DFT results

We ran PET-OMat-S (machine-learned potential) on Mg₂CdHgTe₄ (space group #8) (remark: without LO-TO splitting) and found that its highest zone-center phonon is 247 cm⁻¹. When a (100)-oriented TiNbO₄ surface (space group #119) (3.9 Å film) is calculated with PBE, the surface energy is 0.5 J/m². When AuCuSn₈ (space group #21) is calculated with r2SCAN (remark: doubtful: it includes the strain energy of another functional's geometry), the formation energy is 0.1 eV per atom. We ran r²SCAN+SOC on Pt3CuAl4 (space group R3) (remark: doubtful) and found that its density of states within about 0.4 eV of the Fermi level is 0.216 states/eV per atom.